Formula  Symmetry  System  Theory  Average nearest-neighbor distance ⟨d_NN⟩ [angstrom]  z_max − z_min of the slab's atomic positions [angstrom]  Minimum nearest-neighbour distance [angstrom]
SrCa4S5  R-3m, rhombohedral  (11-20) face, 6.1 Å slab  PBEsol  2.785  4.110  2.722
MgZr  R-3m, rhombohedral  (11-20) face, 7.6 Å slab  r2SCAN  2.958  6.225  2.803